First-principles data

HSE06 gives Ba1 Hf1 In1 P3 (Cmcm) a computed minimum direct band gap of 0.44 eV.
r2SCAN predicts that B6 Co20 Mo1 Ta2 (Fm-3m) has an elastic shear modulus of 120 GPa and an elastic modulus (E) of 309 GPa.
PBEsol gives As1 Cd2 I1 (I-42d) an average volume per atom of 32.9 Å³ per atom.
AMSET without the carriers' screening of phonons (r2SCAN's bands fitted to HSE06's, with spin-orbit coupling) gives AgCuSc2Te4 (P3m1) (temperature: 900, bands: hse06, carriers: electrons, doping: 19) an AMSET thermopower at n = 10¹⁹ cm⁻³ and T = 900 K of -451 μV K⁻¹, an AMSET power factor at 900 K and optimal electron doping of 35.1 μW/(cm K²), a maximum n-type power factor along the best axis at 900 K (AMSET) of 52.4 μW/(cm K²), a thermoelectric power factor (PF) anisotropy ratio, best/worst axis, with electron doping optimised for the best axis (AMSET, T = 900 K) of 78.3 and a maximum figure of merit zT under electron doping at 900 K using an assumed lattice thermal conductivity of 1.55.